YB$_{6}$ (Pm$\bar{3}$m), Al on the B site, on 1 of 24 sublattice sites by r²SCAN+SOC → DOS within ~0.4 eV of E$_{F}$ 0.132 states/eV per atom
GaMg$_{2}$Ca$_{3}$ (Cmmm) by HSE06 → DOS within ~0.4 eV of E$_{F}$ 0.539 states/eV per atom
Al$_{6}$NiCo$_{3}$Ru$_{2}$ (Pmmm), neutral antisite Ni on the Al sublattice (next to 6 Al, 4 Co, 2 Ni and 2 Ru), 24-site supercell by PBEsol → DOS within ~0.4 eV of E$_{F}$ 0.619 states/eV per atom, spin polarization P close to the Fermi level -4.23 %, cell spin magnetic moment 1.489 Bohr magnetons, max. atomic spin moment m$_{s}$ 0.379 Bohr magnetons
Ba3Au3In6SiGe2 (Fmm2) by r2SCAN → DOS within ~0.4 eV of E$_{F}$ 0.327 states/eV per atom, enthalpy of mixing ΔH$_{mix}$ from the I4mm end members BaAuIn$_{2}$Ge and BaAuIn$_{2}$Si 0.200 meV atom⁻¹